DFT results

## LaYMn2O6 in R3, #146
r2SCAN+U results
maximum local magnetic moment: 3.80 μB
saturation magnetisation μ_0M_s: 0.79 T
energy by which FM order is favored over the best competing order: 63 meV per magnetic atom

## Sr2CoIrO6 in P-1
r2SCAN+U results
mean atomic volume: 12.6 Å³/atom

## MgAl2TiN4 in P-3m1, #164
DFT-r2SCAN results
enthalpy of formation: -1.45 eV atom⁻¹

## ThTcB4 in Cmmm, #65
DFT-r2SCAN results
shear modulus of elasticity: 189.4 GPa
elastic modulus (E): 448 GPa